Simulation summary

a-Al2O3 (7.2 OH/nm²), imidazole adsorbed, at a gas pressure of 10 Pa, in a 1.11 nm² simulation cell by transition-state theory on r2SCAN+rVV10 (remark: not checked against measurements; one patch of a glass that a learned potential made; the slab has a lower form) → log10 of the equilibrium fractional coverage by the intact molecule, ignoring reactions (250 °C) -0.1
clean (110) surface of tungsten, tricarbonyl(trimethylenemethane)ruthenium adsorbed, at a gas pressure of 10 Pa, in a 1.13 nm² simulation cell by transition-state theory on r2SCAN+rVV10 (remark: the adsorbed molecule has a nearly broken bond) → log10 of the equilibrium fractional coverage by the intact molecule, ignoring reactions (250 °C) 0.0
amorphous Si3N4 with 4.3 NH2 and 4.3 NH per nm², bis(ethylcyclopentadienyl)ruthenium adsorbed on a full inhibitor layer of butanoic acid (bound by nPrCOOH + NH2* → C4H7O2* + NH3; 4.3 per nm²), less one molecule per cell,, 1.16 nm² cell, gas at 10 Pa by transition-state theory on ωB97M-V//r2SCAN+rVV10 (remark: not checked against measurements; one patch of a glass that a learned potential made; the slab has a lower form; with estimated vibrations) → log10 of the equilibrium fractional coverage by the intact molecule, ignoring reactions (250 °C) -6.3
a-SiO2 (4.1 OH/nm²), WCl5 adsorbed, at a gas pressure of 10 Pa, in a 1.45 nm² simulation cell by transition-state theory on optB88-vdW//r2SCAN+rVV10 (remark: not checked against measurements; one patch of a glass that a learned potential made; the slab has a lower form) → log10 of the equilibrium fractional coverage by the intact molecule, ignoring reactions (250 °C) -3.7
clean (0001) surface of ruthenium, tricarbonyl(trimethylenemethane)ruthenium adsorbed on a full inhibitor layer of pivalic acid (bound by tBuCOOH → C5H9O2* + ½ H2; 3.8 per nm²), at a gas pressure of 10 Pa, in a 1.57 nm² simulation cell by transition-state theory on optB88-vdW//r2SCAN+rVV10 (remark: not checked against measurements; with estimated vibrations) → log10 of the equilibrium fractional coverage by the intact molecule, ignoring reactions (250 °C) -7.0
a-HfO2 (6.7 OH/nm²), HfCl4 adsorbed on a full inhibitor layer of butanethiol (bound by BuSH + OH* → C4H9S* + H2O; 3.3 per nm²), at a gas pressure of 10 Pa, in a 1.19 nm² simulation cell by transition-state theory on HSE06-D3(BJ)//r2SCAN+rVV10 (remark: not checked against measurements; one patch of a glass that a learned potential made; with estimated vibrations) → log10 of the equilibrium fractional coverage by the intact molecule, ignoring reactions (250 °C) 0.0
TiN(111), with a full layer of O in the places of the next N, and H on one O in three, butanal adsorbed, 0.93 nm² cell, gas at 10 Pa by transition-state theory on r2SCAN+rVV10 (remark: not checked against measurements) → log10 of the equilibrium fractional coverage by the intact molecule, ignoring reactions (250 °C) -6.3
clean (110) surface of molybdenum, tricarbonyl(cycloheptatriene)molybdenum adsorbed on a full inhibitor layer of acetylacetone (enol) (bound by Hacac → C5H7O2* + ½ H2; 3.3 per nm²), at a gas pressure of 10 Pa, in a 1.54 nm² simulation cell by transition-state theory on optB88-vdW//r2SCAN+rVV10 (remark: not checked against measurements; with estimated vibrations) → log10 of the equilibrium fractional coverage by the intact molecule, ignoring reactions (250 °C) -7.1
clean (111) surface of copper, H2 adsorbed on a full inhibitor layer of iodoethane (bound by EtI → C2H5* + I*; 2.7 per nm²), at a gas pressure of 10 Pa, in a 1.48 nm² simulation cell by transition-state theory on rev-vdW-DF2//r2SCAN+rVV10 (remark: r2SCAN+rVV10 missed its lab check on layers' densities and losses) → log10 of the equilibrium fractional coverage by the intact molecule, ignoring reactions (250 °C) -7.0
4H-SiC(0001), with one H on each top Si atom, (dimethylamino)trimethylsilane adsorbed, 0.98 nm² cell, gas at 10 Pa by transition-state theory on rev-vdW-DF2//r2SCAN+rVV10 (remark: not checked against measurements; on the hexagonally stacked one of this polytype's two terraces) → log10 of the equilibrium fractional coverage by the intact molecule, ignoring reactions (250 °C) -9.2